At the r2SCAN+rVV10 level, PtSe2(0001) [P-3m1] on a CsS(010) [Immm] substrate shows a smallest cross-interface atomic separation of 3.09 Å and an interfacial dipole of 1.36 eV.